crystal; symmetry; functional; formation energy [eV/atom]
orthorhombic Cs₂TlPuBr₆; Pmmn; r2SCAN+U; -1.83
orthorhombic RbKPtS₂; Imm2; r2SCAN+rVV10; -1.10
SrNb2V2O11; R-3m; DFT (r2SCAN); -2.86
orthorhombic SrPtCd; Pnma; DFT (r2SCAN); -0.75
monoclinic K₃La₂NdTe₆; C2/m; r2SCAN+rVV10; -1.72
rhombohedral K₂Ni(CO₃)₂; R3̄m; r2SCAN+U; -1.75
hexagonal Nb₅Ge₃C; P6₃/mcm; DFT (r2SCAN); -0.61
monoclinic C₁₄H₁₂N₂O₄S; P2₁; r2SCAN+rVV10; -0.09
hexagonal Ti₃MnNi₂Al₃; P6̄2m; DFT (r2SCAN); -0.39
monoclinic Fr₂CO₃·3H₂O; P2/c; DFT (r2SCAN); -1.39
triclinic Ag₆ZnSn; P1̄; DFT (r2SCAN); 0.07
monoclinic Zr₄Ir₃Pd; Pm; DFT (r2SCAN); -0.91
rhombohedral Y₈NiTe₄Se₃; R3̄m; r2SCAN+rVV10; -1.63
hexagonal TiPtAl; P6̄2c; DFT (r2SCAN); -0.99
hexagonal CoRh₃; P6̄m2; DFT (r2SCAN); 0.03
triclinic Rb₆CuSi₂O₈; P1̄; r2SCAN+U; -2.22